monoclinic NdS2(100)/hexagonal MoSe2(0001) interface by r2SCAN+rVV10 with HSE06 band edges (remark: 4f levels left out) => valence-band offset (NdS2 minus MoSe2) -0.597 eV, conduction-band offset (NdS2 minus MoSe2) -0.982 eV
hexagonal BeO(0001)B/trigonal SiO2(10-10), fit 4 by r2SCAN+rVV10 => minimum distance across the interface d_min 1.47 Å
cubic TiN(100)/rhombohedral CuCrO2(01-12), fit 2 by r2SCAN+rVV10 (remark: this method failed a lab check: work of separation) => W_sep 2.18 J/m^2
Im-3m Fe(100) on Amm2 BaTiO3(100) by r2SCAN+rVV10 (remark: this method failed a lab check: work of separation) => W_sep 2.90 J/m^2